Formula & Symmetry & Theory & Bulk elastic modulus [GPa] \\
\hline
FeSi$_4$P$_4$ & P1 & r²SCAN & 120 \\
AgGe$_2$Sb$_3$ & Cc & r²SCAN+rVV10 & 53 \\
HgAu$_7$ & Fm$\bar{3}$m & GGA-PBEsol & 161 \\
Sc3PbC & Pm-3m & r²SCAN & 104 \\
Co2Al5 & P63/mmc & r²SCAN & 139 \\
SnGa$_8$Pd$_{16}$Zr$_7$ & Fm$\bar{3}$m & GGA-PBEsol & 162 \\
NbZr$_2$B$_6$ & P6/mmm & r²SCAN & 259 \\
tin tetraborate & Pmn2$_1$ & GGA-PBEsol & 138 \\
Ga$_2$Y$_4$O & I4/mmm & r²SCAN & 78 \\
Fe$_3$Ti$_5$ & P4/mmm & r²SCAN & 161 \\
Ga8BiAs7 & F-43m & r²SCAN+rVV10 & 69 \\
V$_{12}$HfCa$_3$O$_{32}$ & C2/m & r²SCAN+U & 80 \\
W$_{13}$Ta$_3$ & Amm2 & r²SCAN & 299 \\
V$_3$FeZn$_2$O$_{11}$ & P$\bar{1}$ & r²SCAN+U & 133 \\
V$_7$Ga$_8$BiO$_{24}$ & P$\bar{3}$m1 & r²SCAN+U & 210 \\
La6Ir3Sn & P21/m & r²SCAN+rVV10 & 61 \\